Fe2Pt, (001) thin film, around 11 Å in thickness | PBEsol | magnetic moment 2.0 μB/atom
VIrAl2 [Fm-3m], (110)-oriented surface, 4.3-Å-thick slab | HLE17 | magnetic moment 0.8 μB/atom